TcFe2Cl8 (C2/m, #12) | HSE06 | calculated energy gap: 1.6 eV